| Crystal | Case | Functional | Remark | Oxygen-17 quadrupolar coupling C_Q [MHz] | η (EFG) |
|---|---|---|---|---|---|
| amorphous In-Zn oxide (In:Zn = 2:1) | O atom (bonded to 1 In and 3 Zn; 3.02 Å from the defect) at interstitial H (charge -1; as H on metal; nearest metals Zn at 1.6 Å, In at 2.1 Å, In at 3.1 Å, In at 3.6 Å and Zn at 3.6 Å) | r²SCAN | such values missed their lab check; a learned potential made the glass; usually not the lowest form at this charge; the sign means little, as η is near 1 | -2.03 | 0.99 |